Computed values

## CoAgAl2 [P4/mmm], +2% strain along [001], no Poisson relaxation
MACE-MPA-0 (machine-learned potential) results
lowest optical phonon at the zone centre (negative if imaginary): 73.79 cm⁻¹